Calculated properties

Calculations on an O atom (bonded to 1 In and 2 Zn; 3.82 Å from the defect) at interstitial H (charge -1; as a hydroxyl; nearest metals Ga at 2.4 Å, Ga at 2.4 Å, Zn at 2.6 Å, Zn at 3.1 Å and Zn at 3.1 Å) in amorphous InGaZnO4 with r2SCAN meta-GGA (remark: such values missed their lab check; a learned potential made the glass; metals trap two of the electrons, and in HSE06 such forms are almost never as stable as charge +1; includes a lasting rearrangement of the glass) yield a ¹⁷O NMR quadrupolar coupling parameter C_Q of 3.06 MHz and an asymmetry ηQ of the quadrupole coupling tensor of 0.30.
Calculations on an O atom (bonded to 2 In and 1 Ga; 2.89 Å from the defect) at interstitial H (charge +1; as a hydroxyl; nearest metals In at 2.5 Å, Ga at 2.5 Å, In at 2.6 Å, Ga at 3.0 Å and Ga at 3.0 Å) in In-Ga-Zn oxide (amorphous, 1:2:1 metal atomic ratio) with HSE06 on r2SCAN geometries (remark: such values missed their lab check; a learned potential made the glass; includes a lasting rearrangement of the glass) yield a ¹⁷O NMR quadrupolar coupling parameter C_Q of 5.48 MHz.
Calculations on an O atom (bonded to 2 In and 1 Ga; to 3 In and 1 Ga without the defect; 3.79 Å from the defect) at interstitial H (charge +1; as a hydroxyl; nearest metals In at 2.5 Å, In at 2.6 Å, In at 2.8 Å, In at 2.9 Å and In at 2.9 Å) in amorphous In-Ga-Zn oxide (In:Ga:Zn = 10:1:1) with r2SCAN meta-GGA (remark: such values missed their lab check; a learned potential made the glass; the structure isn't a minimum in HSE06; includes a lasting rearrangement of the glass) yield a ¹⁷O NMR quadrupolar coupling parameter C_Q of 4.53 MHz and an asymmetry ηQ of the quadrupole coupling tensor of 0.44.
With LAK on r2SCAN geometries, we obtain for an O atom (bonded to 2 In and 1 Ga at 1.84 to 2.16 Å) in In-Ga-Zn oxide (amorphous, 5:1:6 metal atomic ratio) (defect-free, melt-quenched sample 4) (remark: such values missed their lab check; a learned potential made the glass) a ¹⁷O NMR quadrupolar coupling parameter C_Q of 4.68 MHz.